amorphous SiO2 with 4.1 OH per nm², reaction O-H* + HfCpCl3 → O-HfCl3* + CpH (HfCpCl3 = trichloro(cyclopentadienyl)hafnium) at a full inhibitor layer of (dimethylamino)trimethylsilane (bound by SiMe3(NMe2) + H* → SiC3H9* + C2H7N; 2.8 per nm²), 1.45 nm² cell, gas at 10 Pa by transition-state theory on rev-vdW-DF2//r2SCAN+rVV10 (remark: not checked against measurements; a higher saddle may lie on the way; one patch of a glass that a learned potential made; the slab has a lower form; with estimated vibrations) -> log10 of the rate constant from the adsorbed state in s⁻¹ at 250 °C -16.0